zinc indium tin selenide Zn3InSnSe2 (R-3m, rhombohedral), at the lattice parameters of Ni3InSnSe2; r2SCAN; density of states within about 0.2 eV of the Fermi level: 0.136 states/eV per atom
InGa3P3Sb (P3m1, trigonal); r2SCAN; energy of formation: -0.34 eV/atom
rhodium scandium bromide RhScBr6 (C2, monoclinic); HSE06+D3; mean distance from the Sc site to its 6 nearest neighbours: 2.641 Å
calcium gold boride CaAuB (P-6m2, hexagonal); PBEsol; energy of formation: -0.14 eV/atom
Al2NP (Pmc21, orthorhombic), external pressure of 8 GPa; PBEsol; lowest optical phonon at the zone centre (negative if imaginary): 116.0 cm⁻¹; mean lattice thermal conductivity at 300 K: 50.15 W/(m K); mean lattice thermal conductivity at 300 K with a single isotope of each element: 50.16 W/(m K)
intermetallic MoAl (Pmma, orthorhombic); PBEsol; lowest optical phonon at the zone centre (negative if imaginary): 46.79 cm⁻¹
indium vanadium oxide InVO4 (I41/amd, tetragonal); LDA+U; calculated band gap: 2.57 eV
rubidium lithium platinum oxide Rb2Li2PtO4 (C2/m, monoclinic), at the lattice parameters of K2Li2PtO4; mBEEF; calculated smallest direct gap: 1.763 eV
In2Al2SbAs3 (P-4m2, tetragonal), uniaxial [001] strain of +0.75%; r2SCAN; calculated smallest direct gap: 0.730 eV
Cd2Hg5Te7 (R3m); MACE-MPA-0 (machine-learned potential); volume: 37.0 Å³/atom
Au3AsTe4 (I-42m, tetragonal), (001) biaxial strain, ε = +1.5%; PBEsol; volume: 30.1 Å³/atom
CaPS3 (R-3, rhombohedral); r2SCAN+D3(BJ); mean electron mass: 0.91 m_e
rubidium silver rhodium hydride Rb2AgRhH6 (P-3m1, trigonal); r2SCAN+D3(BJ)-ATM; mean electronic relative permittivity: 3.464; long-wavelength refractive index (mean over directions): 1.861; birefringence (extraordinary less ordinary index): 0.389
intermetallic Cu3Zn (P4/mmm, tetragonal); HSE06; density of states within about 0.2 eV of the Fermi level: 0.234 states/eV per atom; mean Fermi velocity: 12.13 10⁵ m/s
RbClF2 (R-3m, rhombohedral); HSE06; calculated band gap: 5.34 eV
Zr3In (P63/mmc); PET-OMAD-S (machine-learned potential); shear modulus (Hill average): 41.68 GPa; Young's modulus (Hill average): 109.7 GPa; elastic constant C11: 153.9 GPa; elastic constant C12: 79.36 GPa; elastic constant C13: 63.36 GPa; elastic constant C33: 174.0 GPa
Ba2Ge3Si (P-6m2); HSE06; density of states within about 0.2 eV of the Fermi level: 0.460 states/eV per atom
K2MgGeTe4 (I-42m); HSE06; calculated band gap: 1.49 eV
Sr3Ti2SnO9 (P-3m1), -1.2% uniaxial strain along [11-20]; r2SCAN; mean transverse strain: 0.307 %
Mg2Cd4SeSTe4 (C2, monoclinic); PET-OMAD-S (machine-learned potential); transverse speed of sound in a polycrystal: 1.482 km/s; elastic Debye temperature: 164.9 K
intermetallic Ta5Cr (P4/mmm, tetragonal); HSE12+SOC; calculated band gap: 0.00 eV
intermetallic TaCu2Al (P4/mmm, tetragonal); AM05 (remark: doubtful); density of states within about 0.2 eV of the Fermi level: 0.480 states/eV per atom; mean Fermi velocity: 5.974 10⁵ m/s
BaRh2GaAs (I4mm), +1% biaxial strain in the (100) plane; LDA; volume: 20.3 Å³/atom
TlGeSbBr6 (P312, trigonal); vdW-DF2 (remark: doubtful: it relaxed to a cell whose proportions differ from the given one's by over 8%); lowest optical phonon at the zone centre (negative if imaginary): -25.36 cm⁻¹
CuGeAsSe (R3m, rhombohedral); PBEsol; lowest optical phonon at the zone centre (negative if imaginary): 52.42 cm⁻¹
strontium silver selenide SrAg2Se2 (R-3m, rhombohedral); SevenNet-0 (machine-learned potential); volume: 25.1 Å³/atom
magnesium cadmium mercury selenide MgCd2Hg2Se5 (I-4m2, tetragonal), -3.6% axial strain along [110] at fixed cross-section; HSE06; mean distance to the nearest neighbour: 2.609 Å; shortest distance from Se to its first shell of neighbours: 2.554 Å; longest distance from Se to its first shell of neighbours: 2.641 Å
scandium copper silicide ScCuSi (P63/mmc, hexagonal), (0001) biaxial strain, ε = +1.6%; PET-MAD-S 1.6 (machine-learned potential); energy relative to the unstrained cell: 5.312 meV/atom; mean in-plane stress, positive in tension: 3.342 GPa
Pb4SSe2Te (P2/m, monoclinic), (001) biaxial strain, ε = +1.6%; BEEF-vdW; volume: 32.0 Å³/atom
intermetallic ZrTi3Ag4In4 (P-43m, cubic); HSE06; volume: 21.2 Å³/atom
hafnium titanium phosphide Hf2Ti2P (P-3m1, trigonal); PBEsol; calculated band gap: 0.00 eV
Y2IrNiB2N2 (P-4m2, tetragonal); HSE06 (remark: doubtful: it includes the strain energy of another functional's geometry); energy of formation: -1.25 eV/atom